Calculated properties

[r2SCAN] Ir3Rh (100) (I4/mmm), 9.5-Å-thick slab: workfunction = 5.5 eV
[r2SCAN] MnCo3Al4 (P4/mmm), (110) surface, 8.0 Å film (remark: doubtful): workfunction = 4.8 eV